* wurtzite CoO(0001) with 5.7 bridging OH per nm² (a model of cobalt's native oxide), reaction Mo(C6H6)2 → Mo(C6H6)* + C6H6, 1.40 nm² cell: r²SCAN+rVV10 length of the new Mo-O bond in the product 2.10 Å